SiC [P63mc], substitutional Cr on the Si site at the Si-core 90° Shockley partial in the basal plane, 4H polytype, Burgers vector 1/3⟨1-100⟩, line along ⟨11-20⟩, glide plane (0001), core structure: glide set, with the double-period reconstruction, one defect per 12.3 Å of line by HSE06 on r2SCAN geometries (remark: the same calculation in r2SCAN missed its lab check in Si) → segregation energy to the dislocation for charge state 0, sign chosen so that positive means attraction 0.62 eV, segregation energy to the dislocation for charge state +1, sign chosen so that positive means attraction 2.08 eV, segregation energy to the dislocation for charge state -1, sign chosen so that positive means attraction 1.33 eV
Si [Fd-3m], tungsten replacing silicon at the Frank partial dislocation bordering an inserted extra plane, Burgers vector 1/3⟨111⟩, line along ⟨110⟩, fault plane (111), core structure: 5/7 ring, with every atom fourfold, one defect per 15.4 Å of line by HSE06 on r2SCAN geometries (remark: the same calculation in r2SCAN missed its lab check) → E_b to the dislocation (E_b > 0 attractive), E_F − E_VBM = 0.19 eV 1.52 eV, E_b to the dislocation (E_b > 0 attractive), E_F − E_VBM = 0.8 eV 1.57 eV
Mo [Im-3m], Sc_Mo at a ⟨100⟩-type edge dislocation, b = ⟨100⟩, line direction ⟨011⟩, slip plane (011), defect spacing of 8.9 Å along the line by RPBE on PBEsol geometries (remark: the same calculation in r2SCAN missed its lab check in other metals) → E_b to the dislocation, positive if attractive 1.12 eV
W [Im-3m], interstitial N at the ⟨100⟩ edge dislocation, Burgers vector ⟨100⟩, line along ⟨011⟩, glide plane (011), one defect per 8.9 Å of line by PBEsol (remark: the same calculation in r2SCAN missed its lab check) → E_b to the dislocation, positive if attractive 3.20 eV